First-principles data

## BrIrTe (R3m, #160)
r²SCAN+rVV10 results
formation energy from the elements: -0.4 eV atom⁻¹

## AlAu2Li (Fm-3m, #225)
r2SCAN results
formation energy from the elements: -0.6 eV atom⁻¹